HSE06 gives ordered Sn₀.₂₅Ge₀.₇₅O (P1) a calculated band gap of 2.50 eV.
PBEsol predicts that ordered Ag₂Te₀.₅Se₀.₅ (P2₁) has a G_VRH of 15.21 GPa, an isotropic Young's modulus in the Voigt–Reuss–Hill (VRH) scheme of 42.44 GPa, an ω_max(Γ) of the simulation cell of 187.5 cm⁻¹, a ΔE_mix vs. P212121 Ag₂Te and P212121 Ag₂Se of 3.898 meV/atom, a Poisson's ratio νH in the Hill approximation of 0.395 and a vL (polycrystal) of 3.195 km s⁻¹.
MACE-MPA-0 (machine-learned potential) gives AgCuAl4 (P4/mmm) an elastic stiffness c44 of 48.00 GPa, a Poisson's ratio νH in the Hill approximation of 0.313, a vL (polycrystal) of 5.606 km s⁻¹, a polycrystalline shear wave velocity of 2.927 km s⁻¹ and a ΘD (elastic) of 374.6 K.
LDA predicts that ordered In₀.₂Al₀.₈Sb₀.₂As₀.₈ (R3m) (+1% (112̄0) biaxial strain) has a lowest zone-center optical phonon frequency (negative if imaginary) of 38.22 cm⁻¹.